Computed values

1. tetragonal LaTeSe2O [P4/nmm], ε_biax = +2.25% in the (001) plane, all other strains zero: MACE-MPA-0 (machine-learned potential) E_strain 12.90 meV atom⁻¹, direction-averaged in-plane stress σip (positive for tension) 3.587 GPa
2. BaHfN2 [P4/nmm]: DFT (LDA) (remark: doubtful) directionally averaged hole effective mass (harmonic mean) 0.462 mₑ